DFT results

According to LAK on r2SCAN geometries, an In atom (bonded to 5 O at 2.05 to 2.27 Å) in amorphous InGaZnO4 of low density (4.75 g/cm³) (defect-free, quenched sample 3) (remark: such values missed their lab check, which had only other elements; a learned potential made the glass) has an indium-115 quadrupolar coupling C_Q of -173 MHz.

According to transition-state theory on optB88-vdW//r2SCAN+rVV10, MoF6 adsorbed on a full inhibitor layer of (dimethylamino)trimethylsilane (bound by SiMe3(NMe2) + H* → SiC3H9* + C2H7N; 2.8 per nm²) on a-SiO₂ with an OH site density of 4.1 sites/nm² (A = 1.45 nm² per cell) (remark: not checked against measurements; one patch of a glass that a learned potential made; the slab has a lower form; with estimated vibrations) has a log10 of the molecular desorption rate constant in s⁻¹ at 250 °C of 12.4 and a log10 of the molecular desorption rate constant in s⁻¹ at 400 °C of 13.1.